Ba2SrHg3 (P-3m1) was studied in DFT (LDA) (remark: doubtful: it includes the strain energy of another functional's geometry), where its mixing energy relative to SrHg and BaHg in the Pm3̄m structure equals 4.567 meV per atom.